| compound | symmetry | system | experimental value | theory | remark | computed bandgap [eV] |
|---|---|---|---|---|---|---|
| Mg$_2$CdO$_3$ | P$\bar{3}$m1 | - | - | HSE06 | - | 3.65 |
| NdNiRu | Imma | - | - | r2SCAN | 4f levels left out | 0.00 |
| ordered Sr$_{0.5}$Ca$_{0.5}$P | P$\bar{6}$2m | - | - | HSE06 | - | 1.13 |
| K$_2$BaTa$_2$O$_7$ | I4/mmm | - | - | HSE06 | - | 3.58 |
| KC$_3$O$_5$N$_4$H | P2$_1$/c | - | - | HSE06 | - | 2.56 |
| Ca$_2$Fe$_7$O$_{11}$ | C2/m | - | - | r2SCAN | - | 0.31 |
| nantokite (CuCl) | - | - | band gap = 3.4 eV (direct) | HSE06 | - | 2.44 |
| AcPt2B | P6222 | - | - | r2SCAN | - | 0.00 |
| AgMg2AlS4 | I-42m | - | - | HSE06 | - | 3.53 |
| antifluorite Na2Se | Fm-3m | - | - | HSE06 | - | 3.05 |
| Ga-jadeite (NaGaSi$_2$O$_6$) | - | - | - | an optimally tuned hybrid with spin-orbit coupling | - | 8.19 |
| ScSbS4 | P-1 | - | - | HSE06 | - | 2.15 |
| Sb2TeSe2 | R3m | start: HSE06 | - | G0W0@HSE06 with spin-orbit coupling | - | 0.32 |
| SrFe2O4 | P21/c | - | - | r2SCAN+U | - | 3.43 |
| Ba$_2$O(SO$_4$) | C2/m | - | - | HSE06 | - | 4.95 |
| ZnPdTeO$_6$ | P$\bar{3}$1c | - | - | HSE06 | - | 3.26 |
| GaRuO$_4$ | Cmmm | - | - | r2SCAN | - | 0.00 |
| MgGa2GeN4 | I-42m | - | - | HSE06 | - | 3.43 |
| MgS2O7 | P-1 | - | - | HSE06 | - | 7.87 |
| perovskite CaSnO$_3$ | - | - | band gap = 4.4 eV (orthorhombic perovskite) | HSE06 with spin-orbit coupling | - | 4.18 |
| Li2AgF5 | C2/c | - | - | HSE06 | - | 2.19 |
| P4S10 | P-1 | - | - | DD-r2SCANH | - | 4.20 |
| TiV$_2$O$_4$ | C2/m | - | - | HSE06 | - | 1.34 |
| C15 PrOs$_2$ | - | - | - | r2SCAN | 4f levels left out | 0.00 |
| CsCl-type CaPd | Pm-3m | - | - | r2SCAN | - | 0.00 |
| Zr$_3$NbC$_4$ | Pm$\bar{3}$m | - | - | r2SCAN | - | 0.00 |
| CaGeO3 wollastonite | P-1 | - | - | r2SCAN | - | 4.28 |
| ordered MgSe$_{0.2}$S$_{0.8}$ | R$\bar{3}$m | - | - | HSE06 | - | 2.94 |
| LiYS$_2$ | R$\bar{3}$m | - | - | HSE06 | - | 2.84 |
| CuCdGaS3 | Cm | - | - | DD-r2SCANH with spin-orbit coupling | - | 1.69 |
| AgMgGaSe$_3$ | Cm | - | - | DD-r2SCANH with spin-orbit coupling | - | 1.63 |
| Cs$_2$PdBi$_2$ | Cmcm | start: r²SCAN | - | GW (G0W0@r2SCAN) | - | 1.26 |